formula, system, method, remark, defect level (+1/0) above E_V of a-In2O3 [eV]
O interstitial near the amorphous HfO2/amorphous In2O3 interface, "5.0 Å from interface 2 in a-In2O3, coordinated by 2 In and 1 O in the +2 charge state and by 3 In in the -2 charge state", DFT (r2SCAN), one site in one model; a metastable level in HSE06; the glass itself may hold the carrier; includes a wider rearrangement of the stack; the defect moves or rebonds away from this site; not converged with the cell's size; its depth differs with its charge; the same calculation in HSE06 missed its lab check, 0.36